Computed values

Q: What does r2SCAN+rVV10 with HSE06 band edges give for a cubic ScSe(100) contact to tetragonal InGaSb2(001) [zincblende (100)] (remark: this method failed a lab check: a barrier's change between two metals on one substrate)?
A: The Schottky barrier height for electrons is -0.03 eV and the Schottky barrier height for holes is 0.15 eV.